r2SCAN+SOC predicts that CuAlHfS4 (Imma) (remark: The undoped crystal's own electrons and holes change the coefficient by 10 μV/K or more up to 10¹⁹ per cm³ at 600 K and up to 10²⁰ at 900 K, and the second set's often at heavier doping and lower temperature too. Those values, of which some even have their sign reversed, hang on the gap, and on giving electrons and holes the same relaxation time. r2SCAN usually makes a gap too narrow. HSE06 gives these bands a gap of 1.08 eV) has a carrier concentration n = p in the undoped material at room temperature of 7.1e+15 cm⁻³, a carrier concentration n = p in the undoped material at 600 K of 1e+18 cm⁻³ and a carrier concentration n = p in the undoped material at 900 K of 7.5e+18 cm⁻³. r2SCAN+SOC gives rhombohedral ZnYPO (R-3m, #166) a carrier concentration n = p in the undoped material at 900 K of 1.4e+16 cm⁻³.